DFT results

compound	symmetry	case	functional	result
ordered CaAs0.25P2.75	P1, No. 1	(100) plane strained biaxially by +1%	r2SCAN meta-GGA	total (electronic + ionic) dielectric constant 18
Ba2SiGeO6	P2_1, No. 4	-	evGW0@PBEsol	calculated minimum direct band gap 6.773 eV
MgCd4Hg3Se8	P3m1, No. 156	-	DFT (PBEsol)	softest optical mode frequency at q = 0 (negative if unstable) 14.14 cm-1; lattice thermal conductivity at room temperature, averaged over x, y and z 1.590 W/m-K; κL perpendicular to c at room temperature 1.797 W/m-K; κL,c(300 K) 1.177 W/m-K; average κL at room temperature (isotopically pure) 1.607 W/m-K
ordered FeAl1.5Ga0.5	C2, No. 5	-	r2SCAN meta-GGA	softest optical mode frequency at q = 0 (negative if unstable) 115.3 cm-1